Simulation summary

Calculations on the vapor-phase oxidative addition (OA) step IrH(CO)3 + CH3CH2I → IrH(C2H5)I(CO)3 with ωB97M-V//ωB97X-D3(BJ) yield a transmission coefficient κ (Eckart tunneling, highest TS, 100 °C) of 1.2, a transmission coefficient κ (Eckart tunneling, highest TS, 200 °C) of 1.1, a transmission coefficient κ (Eckart tunneling, highest TS, 300 °C) of 1.1 and a transmission coefficient κ (Eckart tunneling, highest TS, 400 °C) of 1.1.

Calculations on a single Al adatom on Al(111) with a 3:1 Al:Cr mixed surface layer with r2SCAN+rVV10 (remark: this method missed its lab check on metal adatoms; the added element's arrangement is assumed) yield an adatom adsorption energy, E_ads = E(slab+atom) − E(slab) − E(atom) of -2.693 eV.

Calculations on the gas-phase ion-pair formation e⁻ + SiCl3(iPr-amd) → SiCl2(iPr-amd)⁺ + Cl⁻ + e⁻ (iPr-amd: N,N'-diisopropylacetamidinato) with PBE0-D3(BJ)//ωB97X-D3(BJ) (remark: not checked against measurements) yield a thermochemical reaction threshold ΔE(0 K) of 5.52 eV.

With CCSD(T)//ωB97X-D3(BJ), we obtain for gaseous MnCl(CO)3 (name: tricarbonylchloromanganese) (remark: not checked against measurements; a large triples correction) an adiabatic ionization energy of 7.26 eV.

Calculations on CH3CHI(ads) on F-precovered Mo(110) with an F areal density of 10.7 × 10^14 cm⁻² (lateral cell area: 1.12 nm²) with rev-vdW-DF2 (remark: this method missed its lab check on clean surfaces; the layer rearranges into a higher form than its reference, and a lower one may exist; an adsorbed state may be short-lived; the layer has a lower arrangement that the search missed) yield a formation energy w.r.t. CH4(g) + HI(g) + H2(g) of 0.90 eV.

With r2SCAN, we obtain for grain boundary diffusion of N in bcc Ta along the Σ3(112)[1-10] symmetric tilt boundary (remark: this method missed its lab check) a ΔE for moving the solute from its most stable bulk Ta site to the segregation site (negative = downhill) of -0.39 eV.

With transition-state theory with Eckart tunneling on ωB97M-V//ωB97X-D3(BJ) (ωB97X-V for some structures), we obtain for the gas-phase silylation NiCl2 + SiH2Cl2 → Ni(SiHCl2)Cl + HCl (remark: not checked against measurements; needs a change of spin, so may be far slower; another path, which needs no crossing of spins, may set the rate) a log10 per-collision reaction probability (singlet PES, HPL, 100 °C) of -15.4, a log10 per-collision reaction probability (singlet PES, HPL, 200 °C) of -13.0, a log10 per-collision reaction probability (singlet PES, HPL, 300 °C) of -11.5 and a log10 per-collision reaction probability (singlet PES, HPL, 400 °C) of -10.3.

Calculations on the band of the C-H stretch of CH2 bonded to C and N (mixed with the symmetric C-H stretch of CH3 bonded to N; the lower in wavenumber of 2 such; 3 modes per cell) at the reacting site after the step Si-H* + Hf(NEtMe)4 → Si-Hf(NEtMe)3* + HNEtMe on Si0.5Ge0.5(100)-(2×1), with one H on each dimer atom (1.2 nm² cell) with r2SCAN+rVV10 (remark: one random arrangement of the alloy; the product may have lower forms) yield an average length of the stretching bonds of 1.102 angstrom, a longitudinal interatomic force constant (Cartesian IFC) of the bond of 27.2 eV/Å² and a band composition (share of the assigned motion) of 66 %.

Calculations on the recoil ejection of O from the surface of fluorinated bixbyite Y2O3(111) with 3.1 bridging F per nm² (O atom 1.78 Å below the topmost atom, with 4 O-Y bonds to the surface, 12.23 eV recoil along the outward surface normal, 1.94 nm² cell, 0 K, single trajectory) with r2SCAN molecular dynamics yield a spin moment inside the atomic spheres of the oxygen at 40.02 fs of 0.94 μ_B, a spin moment inside the atomic spheres of the oxygen at 49.1 fs of 1.01 μ_B, a spin moment inside the atomic spheres of the oxygen at 59.05 fs of 1.09 μ_B and a spin moment inside the atomic spheres of the oxygen at 69.78 fs of 1.16 μ_B.

Calculations on a Ga atom (bonded to 4 O; 3.90 Å from the defect) at an O vacancy holding one H (charge -1; as H on metal; the missing O was bonded to 2 Ga and 1 Zn; nearest metals Ga at 1.5 Å, Ga at 1.5 Å, Zn at 2.0 Å, Zn at 3.8 Å and In at 3.8 Å) in amorphous InGaZnO4 with LAK on r2SCAN geometries (remark: such values missed their lab check; a learned potential made the glass; metals trap two of the electrons, and in HSE06 such forms are almost never as stable as charge +1) yield a C_Q(⁷¹Ga) of -8.2 MHz.

Calculations on a free-standing brookite TiO2 nanosheet with (001) faces and 6 cation layers (orientation given for a 9.2 × 5.4 × 5.1 Å bulk cell, 1 × 2 nitrogen atoms replacing 1 × 3 oxygen atoms per 50 Å² cell on each face) with r2SCAN+rVV10 (remark: not checked against measurements; these methods wrongly put other TiO2 phases below rutile) yield an excess energy over bulk rutile (P42/mnm) and free NH3 and H2O at 0 K of 717.2 meV per cation and a bulk energy difference ΔE (parent crystal minus P42/mnm rutile) of -15.8 meV per cation.

Calculations on platinum on the magnesium site in MgO (charge 0, spin 1, about Oh symmetry, nucleus: Mg with 6 O at 2.10 to 2.12 Å, 2.99 Å from the atom with the most spin, mean of 12 alike) with r2SCAN on HSE06 geometries yield a CQ(²⁵Mg) of 1.80 MHz and a Voronoi spin population of the atom of -0.003 electrons.

Calculations on scandium on the hafnium site paired with a hydrogen interstitial in monoclinic HfO2 (P2_1/c, #14) (charge +1, spin 1/2, about C1 symmetry, nucleus: Hf with 7 O at 2.05 to 2.21 Å, 2.19 Å from the atom with the most spin) with PBEsol on HSE06 geometries yield a Voronoi spin population of the atom of -0.009 electrons.

Calculations on wurtzite GaN with Be on 4.17% of the cation sites and Ge on 4.17% of the cation sites (stress-free, one quasi-random Ga44Be2Ge2N48 cell) with LDA (remark: the same calculation in r2SCAN+rVV10 missed its lab check) yield an optical dielectric constant normal to the c-axis of 5.63 and a high-frequency dielectric constant parallel to the c axis of 5.81.

With r2SCAN+rVV10, we obtain for a surface Si atom (bonded to H and 2 Si, and to O of the adsorbate; level with the adsorbate-free surface's top heavy atom) beside reacted MoOCl4 (split into Cl4Mo (on H) and O (on Si)) on Si(100)-(2×1), with one H on each dimer atom (coverage 0.85 per nm²) (remark: other products may be lower) a Si–H bond length of 1.52 angstrom, a Si–Si bond length of 2.34 angstrom and a d(Si–O_ads) of 1.64 angstrom.

Calculations on germanium on the aluminum site paired with magnesium on the aluminum site in sapphire (Al2O3) (charge +1, spin 1/2, about C1 symmetry, nucleus: O with 4 Al at 1.84 to 2.06 Å, 2.73 Å from the atom with the most spin) with DD-PBE0 on HSE06 geometries (remark: HSE06, which gave the structure, may spread the hole too far) yield a ¹⁷O A_iso of -3.30 MHz, a ¹⁷O anisotropic hfi parameter (A∥ − a)/2 of -7.13 MHz, a ¹⁷O quadrupole coupling constant of 2.27 MHz and a Voronoi spin population of the atom of 0.037 electrons.

Calculations on the reaction SbH3(g) → SbH2* + H* (dissociative adsorption; SbH2 goes to the Al atom and H to the As atom) at two bonded surface atoms (bare Al and bare As) on clean (110) AlAs (lateral cell size 1.36 nm²) with r2SCAN+rVV10 (remark: charges from the smooth valence density) yield a net Bader charge of the reacting As at the TS of -1.34 e, a net Bader charge of the reacting Al at the TS of 1.93 e, a net Bader charge of the reacting Sb at the TS of 0.38 e and a net Bader charge of the reacting H at the TS of -0.39 e.

Calculations on phosphorus on the carbon site paired with phosphorus on the silicon site in 4H-SiC (at the h site of C and the k site of Si, spin moment 1 μB in charge state +1 and 0 μB in charge state 0) with HISS (remark: one charge is never the lowest (negative U)) yield a generalized coordinate change ΔQ, charge states +1/0 of 1.65 amu^½ Å and a peak atomic displacement for the +1/0 charge-state pair of 0.27 angstrom.

With ωB97M-V/SMD//B3LYP-D4, we obtain for the second intermediate in the aqueous oxidation of the Si-Si bond of Si(AsH2)(SiH3)(OH)-SiH3 (a cluster model of silicon with arsenic) by H2O2 (3 further explicit waters, etchant at 1 mol/L, multistep oxidation; at this point: adduct) a Wiberg index of the scissile Si–Si bond to the leaving group of 0.93, an IAO-derived charge of the silicon center of 0.74 e and a q_IAO(leaving Si) of 0.33 e.

With r2SCAN, we obtain for a free-standing 0.64 nm thick (11-20) film of Al3Ir (P63/mmc) (3 atomic layers) (remark: this method missed its lab check on elements' work functions) a work function of 4.68 eV.

With HSE06 (relaxed in HSE06), we obtain for interstitial H in amorphous In-Zn oxide (In:Zn = 1:3) (remark: a learned potential made the glass; not checked against measurements) a standard deviation across sites of the minimum activation energy for a single proton jump to another O, in the +1 charge state of 0.18 eV.

With HSE06, we obtain for nitrogen on the oxygen site paired with a vacant gallium site in beta-Ga2O3 (C2/m, #12) (with the Ga site 4-coordinated by O (⟨d⟩ = 1.84 Å) and the O site 3-coordinated by Ga (⟨d⟩ = 1.91 Å), net spin moment 1 μ_B at q = +3, 0 μ_B at q = +2, q = +2 metastable) (remark: one charge is never the lowest (negative U); the same atoms are lower as another defect; it has rearranged away from the named sites; such values missed their lab check) a relaxation energy in charge state +3, from the equilibrium geometry of charge state +2 of 1.87 eV, a Huang–Rhys factor S for relaxation in charge state +3 from the geometry of charge state +2 of 42, an effective phonon energy ħΩ in charge state +3, along the +3/+2 configuration coordinate of 41 meV, a relaxation energy in charge state +2, from the equilibrium geometry of charge state +3 of 1.98 eV, a Huang–Rhys factor S for relaxation in charge state +2 from the geometry of charge state +3 of 39 and an effective phonon energy ħΩ in charge state +2, along the +3/+2 configuration coordinate of 48 meV.

With r2SCAN, we obtain for a Zn atom (bonded to 4 O; 2.46 Å from the defect) at an O vacancy (charge 0; the missing O was bonded to 1 Ga and 3 Zn; nearest metals Zn at 1.4 Å, Ga at 1.7 Å, Zn at 2.5 Å, Zn at 2.7 Å and Zn at 2.8 Å) in amorphous Ga-Zn oxide (Ga:Zn = 1:2) (remark: such values missed their lab check; a learned potential made the glass) a ⁶⁷Zn NQCC (C_Q) of 38.8 MHz and an electric-field-gradient (EFG) asymmetry η of 0.70.

With PBEsol, we obtain for the band of the torsion of NH2 bonded to Al (mixed with the wag of NH2 bonded to Al; rock of NH2 bonded to Al; one mode per cell) at the reacting site before the step N-H* + MoO2Cl2 → N-MoO2Cl* + HCl on NH2/H-terminated AlN(10-10) (one NH2 on each surface Al, one H on each surface N) (A_cell = 0.9 nm²) (remark: not checked against measurements; less sure, as it couples to atoms that were held) an IR intensity per cell with the field normal to the surface of 18 km/mol.